Simulation summary

compound	symmetry	system	method	band gap by r2SCAN with its own U alone [eV]
MnPd2F6	P-31m	element: Pd	r2SCAN+U (U by linear response)	3.56